| formula | symmetry | system | functional | calculated EP at the smallest direct gap [eV] |
|---|---|---|---|---|
| UMnF6 | Fm-3m, no. 225 | gap: HSE06, wavelength: 589, thickness: 500 | r2SCAN+U | 0.00 |